Calculated properties

perovskite-phase SrHfO3 (pseudomorphic (001) layer, equibiaxial strain -2%, crystal symmetry P21/m) was studied in PBEsol (remark: not checked against measurements), where its lowest Γ-point optical phonon frequency (20-atom cell, no LO-TO splitting) equals 78 cm⁻¹ and its maximum optical phonon frequency at Γ (20-atom cell, LO–TO splitting neglected) equals 838 cm⁻¹.

Within r²SCAN, the N-for-O substitution in amorphous In-Ga oxide with 3 In to every 1 Ga (at the oxygen site bound to gallium at 1.89 and 1.98 Å and to indium at 2.15 and 2.45 Å prior to defect formation) (remark: a learned potential made the glass; not checked against measurements, and a related check on crystals missed; a single hole may be bound too weakly; one site in one model) is found to have an effective U of the defect of -0.39 eV.

an extra H atom in amorphous Ti37Al27C36 (in one cell, at the most stable site, with nearby atoms Ti 1.83, Ti 1.94, Ti 1.99 Å away) was studied in r²SCAN (remark: a learned potential made the glass), where its q_Bader(H) equals -0.69 e, its approximate partial volume of H equals 1.7 Å³ and its maximum atomic displacement in the host (occurring for Al) equals 0.09 angstrom.

Zr-substituted HfO2 (monoclinic, P21/c) with a Zr cation fraction of 25% (fully relaxed Hf24Zr8O64 supercell, one special quasi-random structure) was studied in PBEsol, where its shortest axis of the pseudocubic unit cell equals 5.107 angstrom, its intermediate-length cell edge in the pseudocubic setting equals 5.182 angstrom and its longest pseudocubic lattice constant equals 5.280 angstrom.

The reaction In* + TMEDA(g) → In(TMEDA)* (TMEDA = tetramethylethylenediamine) at a top In atom (originally bonded to 6 F) on (01-12) surface of InF3 (1.17 nm² supercell) was studied in ωB97M-V//r²SCAN+rVV10 (remark: not checked against measurements), where its ΔE of ligand uptake equals -2.24 eV.

The band of the skeletal bend at CH bonded to two C and Ru (mixed with the bend of CH bonded to two C and Ru; skeletal bend at Ru bonded to five C and two O; the higher in wavenumber of 2 such; one mode per cell) at the reacting site after the step O-H* + RuCp2 → O-Ru(C5H5)* + CpH on alpha-cristobalite SiO2 (101) surface carrying 4.9 × 10¹⁴ single silanols/cm² (1.6 nm² surface cell) was studied in r²SCAN+rVV10 (remark: the product may have lower forms), where its band composition (share of the assigned motion) equals 50 %.

Within PBEsol ΔSCF on r²SCAN geometries, a Hf atom (bonded to 4 O at 1.94 to 2.08 Å and 1 F at 2.06 Å; bonded to the added F; 3.4 Å into the monoclinic HfO2(010) from the electrode's outer plane) at interstitial F (2.0 Å into the monoclinic HfO2(010) from the electrode's outer plane) in a stack of monoclinic HfO2(010) between TiN(001) electrodes (remark: atoms' shifts narrowly missed their lab check; one small model of the interface; the stack has a lower, rebuilt form; includes a wider rearrangement of the stack; atoms move off their sites; a final state screened by an electron from the metal, up to 1 eV under the poorly screened one; the oxide's binding energies are probably too high) is found to have a ΔBE (Hf 4f, Fermi-referenced solid minus vacuum-referenced HfF4 gas) of -7.98 eV.

gaseous Ir(OH)3 (name: trihydroxoiridium) was studied in binary-encounter-Bethe (BEB) theory on Hartree-Fock orbitals with an ωB97M-V threshold (remark: not checked against measurements; Hartree-Fock's electronic state may differ from DFT's), where its electron-impact ionization rate constant (Maxwellian EEDF, Te = 2 eV) equals 2.6e-16 m³/s, its electron-impact ionization rate constant (Maxwellian EEDF, Te = 3 eV) equals 1.9e-15 m³/s, its electron-impact ionization rate constant (Maxwellian EEDF, Te = 5 eV) equals 1.2e-14 m³/s and its electron-impact ionization rate constant (Maxwellian EEDF, Te = 10 eV) equals 6.5e-14 m³/s.

gaseous BMeF (name: fluoro(methyl)boron) was studied in PBE0-D3(BJ)//ωB97X-D3(BJ), where its adiabatic ionisation potential (AIP) equals 7.00 eV.

Within LAK + Landauer transport, the Σ21 (541)[-111] symmetric tilt grain boundary in bcc Ta (remark: the same calculation in r2SCAN missed its lab check) is found to have a specific resistance of 0.623 fΩ m², a mean electron reflection probability of 50.5 % and an areal Landauer conductance of 0.8092 ×10¹⁵ S/m².

Within r²SCAN+rVV10, the band of the scissor of NH2 bonded to Al (6 modes per cell) at the reacting site before the step N-H* + MoO2Cl2 → N-MoO2Cl* + HCl on AlN(10-10) with NH2 and H coadsorbed one per site on all first-layer Al and N atoms respectively (0.9 nm² surface cell) is found to have a lowest harmonic frequency in the band of 1557 cm⁻¹ and a harmonic vibrational frequency of the band's highest mode of 1590 cm⁻¹.

the cleavage of NH* to H* + N* on Rh(111) with a preadsorbed C adlayer of areal density 4.0 nm⁻² (supercell area of 1.01 nm²) was studied in optB88-vdW//rev-vdW-DF2 (remark: the same calculation in rev-vdW-DF2 missed its lab check on clean surfaces' barriers; the layer rearranges into a higher form than its reference, and a lower one may exist), where its forward activation barrier from the adsorbed reactant equals 1.25 eV.

Within PBE0-D3(BJ)//ωB97X-D3(BJ), the gas-phase dissociative electron attachment e⁻ + Ir(acac)(CO) → Ir(CO) + acac⁻ (acac: acetylacetonato) (remark: not checked against measurements) is found to have a thermodynamic energy threshold E_thr at 0 K of 0.89 eV.

Within r²SCAN+rVV10, a vacuum-separated HfO2 (110) slab containing 8 cation layers and constructed from the monoclinic structure (space group P21/c) (O → 2 F substitution, 2 per 38 Å² on each side) (remark: not checked against measurements) is found to have a separation of cation layers 1 and 2 (layer 1 outermost, mean of the two faces) of 1.556 angstrom, a separation of cation layers 2 and 3 (layer 1 outermost, mean of the two faces) of 2.059 angstrom, a separation of cation layers 3 and 4 (layer 1 outermost, mean of the two faces) of 1.533 angstrom and a separation of cation layers 4 and 5 (layer 1 outermost, mean of the two faces) of 2.081 angstrom.

initially bare Cu(100), after adsorbing 23.7 H per nm² (1.01 nm² cell) was studied in r²SCAN+rVV10 (remark: a rebuilt layer, which a real surface needn't reach; this method missed its lab check on level shifts), where its work function equals 5.02 eV and its work function shift with respect to the unmodified surface equals 0.42 eV.

the gas-phase reaction Ge2H6 + NH3 → GeH2(GeH3)(NH2) + H2 was studied in transition-state theory on CCSD(T)//PBE0-D3(BJ) (remark: not checked against measurements; the barrier from the reactants' complex may be much higher), where its log10 k_eff (s⁻¹) per molecule at 100 Pa co-reactant pressure and 200 °C equals -20.1, its log10 k_eff (s⁻¹) per molecule at 100 Pa co-reactant pressure and 300 °C equals -16.0 and its log10 k_eff (s⁻¹) per molecule at 100 Pa co-reactant pressure and 400 °C equals -13.0.

A C atom (bonded to 2 C and N) of intact adsorbed aniline on Ru(0001)-(2×2) with 0.25 ML of O in hcp sites (adsorption density 0.99 nm⁻²) was studied in RPBE ΔSCF on r²SCAN+rVV10 geometries (remark: its lab check passed, but had no case like this), where its C 1s binding energy (referenced to the Fermi level, calibrated to one measured line) equals 285.37 eV.

Within detailed balance with unit sticking on rev-vdW-DF2, O2 adsorbed on Si-terminated ZrSi2(021) (axes c < a < b) (remark: this method missed its lab check on binding energies; some starts fell apart, so it may be short-lived) is found to have a lg(k_des/s⁻¹) at T = 200 °C of -14.1, a lg(k_des/s⁻¹) at T = 300 °C of -8.8 and a lg(k_des/s⁻¹) at T = 400 °C of -5.1.

Within transition-state theory on ωB97M-V//r²SCAN+rVV10, the reaction Ru(PhEt)(Et-chd) → Ru(PhEt)* + Et-chd (Ru(PhEt)(Et-chd) = (1-ethyl-1,4-cyclohexadiene)(ethylbenzene)ruthenium) on β-Si3N4(0001) with surface group densities of 6.0 nm⁻² (OH) and 6.0 nm⁻² (NH) (in-plane cell area 1.50 nm², pressure of the gas 10 Pa) (remark: r2SCAN+rVV10 missed its lab check on sticking probabilities; a lower path may exist; from a constrained structure, not a true saddle; the slab has a lower form; with estimated vibrations) is found to have a log10 of the first-order rate constant for reaction of the adsorbed species, in s⁻¹, at 250 °C of -14.3.

the polar Pca2₁ phase of Hf0.5Zr0.5O2 with 6.25 cat.% Lu and compensating vacancies on 1.56% of O sites ((111) film, -2% biaxial strain, Hf15Zr15Lu2O63 SQS cell, single domain, axis 1 = long axis, axis 3 ∥ P (fluorite reference)) was studied in LDA (remark: not checked against measurements), where its second-order elastic constant C44 equals 86 GPa, its second-order elastic constant C55 equals 93 GPa and its second-order elastic constant C66 equals 129 GPa.

the isolated neutral H–Ga diatomic system (unrestricted formalism, lowest electronic state obtained) was studied in scalar-relativistic r²SCAN, where its Nα − Nβ at R = 0.05 Å equals 2, its Nα − Nβ at R = 0.07 Å equals 2, its Nα − Nβ at R = 0.1 Å equals 2, its Nα − Nβ at R = 0.125 Å equals 2, its Nα − Nβ at R = 0.15 Å equals 2 and its Nα − Nβ at R = 0.2 Å equals 2.

Within harmonic transition-state theory on rev-vdW-DF2, iodine loss from adsorbed SiI2 (SiI2* → SiI* + I*) on the Ni/Si-terminated NiSi(010) slab with bulk axes b < a < c (remark: this method missed its lab check on barriers) is found to have a log10 of the rate constant of the forward reaction in s⁻¹ at 200 °C of 10.7, a log10 of the rate constant of the forward reaction in s⁻¹ at 300 °C of 11.1, a log10 of the rate constant of the forward reaction in s⁻¹ at 400 °C of 11.3, a log₁₀(k_−1/s⁻¹), reverse step, per site with θ = 1 for each reacting adsorbate, T = 300 °C of 8.6 and a common logarithm of the reaction probability per molecule striking the surface from the gas at 300 °C of 0.0.

Within r²SCAN, Si_Zr in m-ZrO2 (spin-polarized, total moment 1 μB at charge state +1 and 0 μB at charge state 0, not the lowest-energy structure but a metastable one at charge state 0) (remark: it has rearranged away from the named sites) is found to have an offset ΔQ of the potential energy curve minima for charge states +1 and 0 of 2.73 amu^½ Å and a largest atomic displacement between the +1 and 0 charge states of 0.29 angstrom.

thermal ALD of Al3Sc on Al/Sc-terminated Al3Sc(111) from ScCp2Cl, then AlCl3, then H2 (doses: 10 Pa for 2 s then 100 Pa for 10 s then 100 Pa for 10 s, with 5 s purges) was studied in a mean-field microkinetic model on rev-vdW-DF2 (worse than guessing on published processes) (remark: this model missed its lab check; the model has no sink for the precursor's carbon, so any that stays limits growth; etching, with solid C favoured; that may be false, as this functional puts deposition too far uphill; the outcome rests on a by-product's vapour pressure, which is very unsure), where its net Al GPC at 300 °C equals -2.5 atoms/nm² and its net Sc GPC at 300 °C equals -0.82 atoms/nm².